Simulation summary

| Crystal | Symmetry | System | Theory | Remark | Result | experiment |
|---|---|---|---|---|---|---|
| Ru₂PO₅ | I4₁/amd | - | DFT-PBEsol | - | near-Fermi-level density of states (DOS, window half-width ≈ 0.4 eV) 0.199 states/eV per atom | - |
| Au₂Mg₂Ca₃P₄ | P3̄m1 | - | DFT (r2SCAN) | - | optical reflectivity at a wavelength of 589 nm 36.43 %; refractive index at 589 nm 3.957; absorption index k at 589 nm 0.571; refractive index at 193 nm 1.407; absorption index k at 193 nm 2.156 | - |
| Al₃Lu₂P₃S₃ | Pmm2 | - | AM05 | - | hole effective mass (harmonic mean over directions) 1.309 m_0 | - |
| Co₅FeMn₆ | Immm | - | TASK | - | magnetization M 2.60 μB/atom | - |
| BiNiPd₆ | P4/mmm | -2% uniaxial strain along [001] | DFT-PBEsol | - | strain energy per atom 0.728 meV/atom; σ (uniaxial, tension positive) -0.898 GPa | - |
| Pt₃IrZr₂Si₄ | P4̄m2 | - | PET-OMat-S (machine-learned potential) | - | lowest ω_opt(Γ) (< 0 if imaginary) 62.38 cm-1 | - |
| V₂CSb | P6₃/mmc | - | DFT (LDA) | - | near-Fermi-level density of states (DOS, window half-width ≈ 0.2 eV) 1.020 states/eV per atom | - |
| MnPtPdCu | F-43m | - | DFT-PBEsol | not the ground state | calculated E_g 0.00 eV | - |
| ordered Mg₀.₂₅Zn₀.₇₅O | Pmc2₁ | - | r²SCAN+D4 | - | electron band mass 0.25 m_0 | - |
| AlCo₃MoTa₃ | P6̄m2 | - | EAM (force field) | doubtful: it relaxed to a cell whose proportions differ from the given one's by over 8% | volume 14.8 Å3/atom | - |
| Sr2CaPBi | P4/mmm | - | WC | doubtful: it includes the strain energy of another functional's geometry | E_f -0.96 eV atom⁻¹ | - |
| Pd2Sn | Cmc21 | - | DFT-PBEsol | - | lowest ω_opt(Γ) (< 0 if imaginary) 53.81 cm-1 | - |
| Se | Pm3̄m | - | hybrid DFT (HSE06) | - | K_0 82 GPa | Se (phase not stated): bulk modulus 9.1 GPa (measurement temperature between 1 and 300 K) |
| NiPt₂Sc | I4/mmm | - | DFT-PBEsol | - | near-Fermi-level density of states (DOS, window half-width ≈ 0.2 eV) 1.124 states/eV per atom; average Fermi velocity 2.275 10⁵ m/s; spin polarization near the Fermi level -49.15 %; G_H 82.22 GPa; VRH Young's modulus 216.7 GPa; single-crystal elastic constant C11 272.9 GPa | - |
| ordered In₀.₄Ga₀.₆As₀.₆Sb₀.₄ | R3m | - | WC | - | calculated E_g 0.00 eV | - |
| Sn₂Ag₃Cu₃Sb₂ | Pm | - | DFT-PBEsol | - | calculated E_g 0.00 eV | - |